Task: estimate the PBEsol result for TiTa$_{4}$Mo (C2/m, monoclinic) (uniaxial strain ∥ [100]: +1.5%) (remark: without LO-TO splitting).
Answer: top zone-centre optical mode 241 cm^-1

Q: What does PBEsol give for ZnRhF6 (R-3) (remark: without LO-TO splitting)?
A: The top zone-centre optical mode is 598 cm^-1.

Task: estimate the PBEsol result for ScSnIO$_{6}$ (P312, trigonal) (-1.2% biaxial strain parallel to (0001)) (remark: without LO-TO splitting).
Answer: top zone-centre optical mode 619 cm^-1

Q: What does PBEsol give for Li$_{2}$Ta$_{2}$SeS$_{3}$ (P3m1, trigonal) (uniaxial strain ∥ [1$\bar{1}$00]: -1.5%) (remark: without LO-TO splitting)?
A: The top zone-centre optical mode is 453 cm^-1.